Computed values

1. InGaZnO$_4$ in a low-density amorphous state at 4.75 g/cm³, O atom (of those within 4 Å) whose 1s level changes most at interstitial H (charge -1): HSE06 ΔSCF on r²SCAN geometries (remark: not checked against measurements; a learned potential made the glass; some sites aren't minima in HSE06; some sites include a lasting rearrangement of the glass; most sites probably have a lower form) 1σ width of the O 1s core-level shift (CLS) distribution for 32 sites 0.49 eV